AlInAg₂Se₄ (space group I4̄) was studied in r2SCAN+rVV10, where its average partial charge on silver by Bader partitioning equals 0.34 e, its average partial charge on indium by Bader partitioning equals 1.16 e, its average partial charge on aluminum by Bader partitioning equals 2.22 e and its average partial charge on selenium by Bader partitioning equals -1.01 e.
Within r2SCAN+rVV10, Rb₄Te₂S₅ (space group Cm) is found to have an effective hole mass parallel to b of 6.9 m_0 and a m* of holes at 3° from the normal to (100) of 17 m_0.